Within r²SCAN, Mo3TcC4 (P-6m2) is found to have a net magnetic moment of 0.0 μB per atom. Within r²SCAN, BaF6Os (R-3) (remark: the magnetic order is undecided) is found to have a net magnetic moment of 0.2 μB per atom. Na8O5 (P4/mmm) was studied in r²SCAN, where its net magnetic moment equals 0.0 μB per atom. Within r²SCAN, Ge3IrLa (I4mm) is found to have a net magnetic moment of 0.0 μB per atom. Th7As4O8 (P2/m) was studied in r²SCAN, where its net magnetic moment equals 0.0 μB per atom. Pd3Pb4 (P-3m1) was studied in r2SCAN+rVV10, where its net magnetic moment equals 0.0 μB per atom. K2O6SnTe (R3) was studied in r²SCAN, where its net magnetic moment equals 0.0 μB per atom. Within r2SCAN+rVV10, orthorhombic GaLiSe2 is found to have a net magnetic moment of 0.0 μB per atom. Ag2O2Pb (C2/c) was studied in r2SCAN+rVV10, where its net magnetic moment equals 0.0 μB per atom. BaOs2Si2 (I4/mmm) was studied in r²SCAN, where its net magnetic moment equals 0.0 μB per atom. Cd2SbCl7 (R-3m) was studied in r2SCAN+rVV10, where its net magnetic moment equals 0.0 μB per atom. Within GGA-PBE, CaTh2N3 (P-3m1) is found to have a net magnetic moment of 0.0 μB per atom.